Calculated properties

crystal, space group, case, theory, remark, result
TaPd2Zn, P4/mmm, -, r2SCAN, -, "density of states within about 0.2 eV of the Fermi level 0.458 states/eV per atom; Drude plasma energy (mean over directions) 5.927 eV; Drude plasma energy (in the basal plane) 5.976 eV; Drude plasma energy (along c) 5.829 eV; resistivity times mean free path, ρλ (mean over directions) 9.655 10⁻¹⁶ Ω m²; resistivity times mean free path, ρλ (in the basal plane) 9.180 10⁻¹⁶ Ω m²"
PtNiCuAl₃, "P4mm, tetragonal", -, r2SCAN-L, -, density of states within about 0.2 eV of the Fermi level 0.300 states/eV per atom
NiPdAg4, Pmmm, -, HSE06, -, density of states within about 0.2 eV of the Fermi level 0.289 states/eV per atom; shear modulus (Hill average) 35.99 GPa; Young's modulus (Hill average) 97.64 GPa; Poisson's ratio (Hill average) 0.356; longitudinal speed of sound in a polycrystal 3.945 km/s; transverse speed of sound in a polycrystal 1.864 km/s
MnCo₂Al₃, "P4/mmm, tetragonal", -, LDA, -, density of states within about 0.2 eV of the Fermi level 0.534 states/eV per atom; spin polarisation near the Fermi level -26.96 %; largest spin moment on one atom 1.805 μB
Sn₄SiGe₅, "Imm2, orthorhombic", -, LDA, -, density of states within about 0.2 eV of the Fermi level 0.087 states/eV per atom
W₅Cr, "P4/mmm, tetragonal", -, OFR2, -, density of states within about 0.2 eV of the Fermi level 0.509 states/eV per atom
Gd2AsN, P4/mmm, -, WC, -, density of states within about 0.2 eV of the Fermi level 0.083 states/eV per atom; spin polarisation near the Fermi level 29.61 %; largest spin moment on one atom 6.957 μB
Zr3O, R-3c, -, SG4, -, density of states within about 0.2 eV of the Fermi level 0.429 states/eV per atom
AuCu₂SbS₄, "I4̄2m, tetragonal", uniaxial [001] strain of -1%, MGGAC, -, density of states within about 0.2 eV of the Fermi level 0.033 states/eV per atom
Na₃HgF₆, "R3, rhombohedral", pressurized to 12 GPa, BLYP, "doubtful: the average over energy may be far from the value at the Fermi level itself, and can even change the other way", density of states within about 0.2 eV of the Fermi level 0.965 states/eV per atom
Zn₂ScPd₃, "P4/mmm, tetragonal", -, r2SCAN, -, "density of states within about 0.2 eV of the Fermi level 0.298 states/eV per atom; Drude plasma energy (mean over directions) 5.250 eV; Drude plasma energy (in the basal plane) 6.092 eV; resistivity times mean free path, ρλ (mean over directions) 14.29 10⁻¹⁶ Ω m²; resistivity times mean free path, ρλ (in the basal plane) 10.95 10⁻¹⁶ Ω m²"
TiIr7, Fm-3m, "+2% biaxial strain in the (001) plane, other dimensions held", r2SCAN, -, "density of states within about 0.2 eV of the Fermi level 0.623 states/eV per atom; energy relative to the unstrained cell 27.11 meV/atom; mean in-plane stress, positive in tension 14.45 GPa"
BaRh2GeAs, I4mm, +3% biaxial strain in the (001) plane, vdW-DF2, -, "density of states within about 0.2 eV of the Fermi level 0.792 states/eV per atom; energy relative to the unstrained cell 11.41 meV/atom; mean in-plane stress, positive in tension 2.119 GPa"
AgB, I4/mmm, -, rev-vdW-DF2, -, density of states within about 0.2 eV of the Fermi level 0.277 states/eV per atom; mean Fermi velocity 8.433 10⁵ m/s
AuZn5, P-62m, at 10 GPa, PBEsol, -, density of states within about 0.2 eV of the Fermi level 0.154 states/eV per atom
LuNi₂Si₂, "I4/mmm, tetragonal", uniaxial [100] strain of -1%, HSE06, -, "density of states within about 0.2 eV of the Fermi level 0.414 states/eV per atom; energy relative to the unstrained cell 0.887 meV/atom; uniaxial stress, positive in tension -1.891 GPa"
Ti₂TaGe₃, "Pmmm, orthorhombic", -, HSE06, -, density of states within about 0.2 eV of the Fermi level 0.568 states/eV per atom
AgAu₅In₂, "I4/mmm, tetragonal", -, HSE06, doubtful: it relaxed to a cell whose proportions differ from the given one's by over 8%, density of states within about 0.2 eV of the Fermi level 0.272 states/eV per atom
Ti₂Cr, "Cmcm, orthorhombic", uniaxial [010] strain of -1.2%, LDA, -, density of states within about 0.2 eV of the Fermi level 1.389 states/eV per atom
RuCuAl, P4/nmm, on the lattice of FeCuAl, r2SCAN, -, density of states within about 0.2 eV of the Fermi level 0.715 states/eV per atom
Ta2PtAl3, R-3m, on the lattice of Ta2CoAl3, PBEsol, -, "density of states within about 0.2 eV of the Fermi level 0.408 states/eV per atom; Drude plasma energy (mean over directions) 4.014 eV; Drude plasma energy (in the basal plane) 3.792 eV; Drude plasma energy (along c) 4.423 eV; resistivity times mean free path, ρλ (mean over directions) 15.32 10⁻¹⁶ Ω m²; resistivity times mean free path, ρλ (in the basal plane) 16.77 10⁻¹⁶ Ω m²"
LaNiRuSi₂, "I4̄m2, tetragonal", -, TM, -, density of states within about 0.2 eV of the Fermi level 0.524 states/eV per atom
WRuCoPt, "Pmmm, orthorhombic", -, WC, -, density of states within about 0.2 eV of the Fermi level 0.748 states/eV per atom; mean Fermi velocity 3.237 10⁵ m/s; spin polarisation near the Fermi level 11.61 %; largest spin moment on one atom 0.498 μB
rock-salt ScN, Fm-3m, "+4.5% uniaxial strain along [111], other dimensions held", LDA, -, "density of states within about 0.2 eV of the Fermi level 0.035 states/eV per atom; energy relative to the unstrained cell 30.20 meV/atom; uniaxial stress, positive in tension 19.53 GPa"
Ag4Zn2Al, Cmmm, -, HSE06, doubtful, density of states within about 0.2 eV of the Fermi level 0.247 states/eV per atom
Mn4GaAl, Cmmm, -, SCAN+rVV10, -, density of states within about 0.2 eV of the Fermi level 1.010 states/eV per atom
MgZrP₂, "R3̄m, rhombohedral", -, LDA, -, density of states within about 0.2 eV of the Fermi level 0.193 states/eV per atom; mean Fermi velocity 6.314 10⁵ m/s
HfTiNi₂Ge₄, "P4mm, tetragonal", -, LDA, -, density of states within about 0.2 eV of the Fermi level 0.690 states/eV per atom
HfMnRu₂, "P4/mmm, tetragonal", -, AM05, -, density of states within about 0.2 eV of the Fermi level 0.536 states/eV per atom; mean Fermi velocity 4.282 10⁵ m/s; spin polarisation near the Fermi level 54.56 %; largest spin moment on one atom 3.199 μB
Zr₃VN₂, "Amm2, orthorhombic", -, TPSS, -, density of states within about 0.2 eV of the Fermi level 0.563 states/eV per atom
BaMgPd2Zn2, P-3m1, -, r2SCAN, -, density of states within about 0.2 eV of the Fermi level 0.410 states/eV per atom
Sr₂AuIn₃, "Cm, monoclinic", -, TM, -, density of states within about 0.2 eV of the Fermi level 0.488 states/eV per atom